Calculated properties

Q: What does GGA-PBEsol give for the band of the antisymmetric N-C stretch of CH3 bonded to N (mixed with the rock of CH3 bonded to N; 3 modes per cell) at the reacting site before the step O-Mo(NMe2)3* → O-MoH(NMe2)2* + MeN=CH2 (earlier: Mo(NMe2)4 binds at O-H and loses NMe2 as HNMe2) on Q³ α-cristobalite SiO2(101) surface (4.9 SiOH nm⁻²) (1.6 nm² supercell) (remark: not checked against measurements)?
A: The infrared intensity (per cell, field normal to the surface) is 63 km/mol.

Q: What does GGA-PBEsol give for the band of the antisymmetric N-H stretch of hydrogen-bonded NH2 bonded to Si (one mode per cell) at the reacting site after the step N-H* + SiMe3(NMe2) → N-SiMe3* + HNMe2 on NH2/NH-terminated β-Si3N4(10-10) (4.5 NH2 nm⁻², 4.5 NH nm⁻²) (1.3 nm² supercell) (remark: not checked against measurements; the product may have lower forms)?
A: The infrared intensity (per cell, field normal to the surface) is 13 km/mol.

Task: estimate the GGA-PBEsol result for the band of the antisymmetric deformation of CH3 bonded to O (6 modes per cell) at the reacting site after the step Si-H* + Hf(OMe)4 → Si-Hf(OMe)3* + MeOH on H/Si(100)-(2×1) at 1 ML coverage (one H on each dimerized Si) (1.2 nm² supercell) (remark: not checked against measurements; the product may have lower forms).
Answer: infrared intensity (per cell, field normal to the surface) 14 km/mol

Q: What does rev-vdW-DF2 give for the band of the antisymmetric Mo-O stretch of O bonded to Mo (one mode per cell) at the reacting site before the step O-H* + O-MoO2Cl* → (O)2MoO2* + HCl (earlier: MoO2Cl2 binds at O-H and loses Cl as HCl) on a-InGaZnO4 terminated by OH at an areal density of 6.9 nm⁻² (1.2 nm² supercell) (remark: not checked against measurements; one small patch, and a learned potential made the glass)?
A: The infrared intensity (per cell, field normal to the surface) is 28 km/mol.

Q: What does rev-vdW-DF2 give for the band of the rock of CH3 bonded to C (mixed with the rock of CH2 bonded to two C; twist of CH2 bonded to two C; one mode per cell) at the reacting site after the step O-H* + Ru(EtCp)(dmpd) → O-Ru(EtCp)* + Hdmpd (dmpd = 2,4-dimethylpentadienyl) on hydroxylated (-111) surface of monoclinic HfO2 with 2.3 terminal OH/nm² and 2.3 bridging OH/nm² (1.3 nm² supercell) (remark: not checked against measurements; the product may have lower forms)?
A: The infrared intensity (per cell, field normal to the surface) is 0.0 km/mol.

Q: What does GGA-PBEsol give for the band of the wag of SiH2 bonded to Ge and Si (mixed with the twist of SiH2 bonded to Ge and Si; rock of SiH3 bonded to Si; one mode per cell) at the reacting site after the step Si2H6(g) → Si2H5* + H* (at neighbouring atoms of two dimers in one row (bare Ge and bare Ge)) on clean (2 × 1) Ge(001) surface (2.6 nm² supercell) (remark: not checked against measurements; the product may have lower forms; rough, from few k-points)?
A: The infrared intensity (per cell, summed over both in-plane directions) is 620 km/mol.

Q: What does r2SCAN+rVV10 give for the band of the Pt-C stretch of CH3 bonded to Pt (mixed with the Pt-C stretch of CH3 bonded to two Mo and Pt; one mode per cell) at the reacting site after the step Pt(MeCp)Me3 → Pt(MeCp)Me2* + Me* on pristine Mo(110) slab (1.1 nm² supercell) (remark: not checked against measurements; other bonds also changed, which the equation doesn't show; the product may have lower forms)?
A: The infrared intensity (per cell, field normal to the surface) is 1.6 km/mol.

Task: estimate the r2SCAN+rVV10 result for the band of the bend of SiH bonded to three Ru (the lower in wavenumber of 2 such; one mode per cell) at the reacting site after the step SiH3(NiPr2) → SiH3* + NiPr2* on pristine Ru(0001) slab (1.0 nm² supercell) (remark: not checked against measurements; the product may have lower forms).
Answer: infrared intensity (per cell, field normal to the surface) 1.5 km/mol

Task: estimate the rev-vdW-DF2 result for the band of the antisymmetric N-C stretch of CH3 bonded to N (mixed with the rock of CH3 bonded to N; the lower in wavenumber of 2 such; 3 modes per cell) at the reacting site after the step Hf(NMe2)4 → Hf(NMe2)3* + NMe2* on bare (10-10) surface of GaN (1.0 nm² supercell) (remark: not checked against measurements; the product may have lower forms).
Answer: infrared intensity (per cell, field normal to the surface) 0.1 km/mol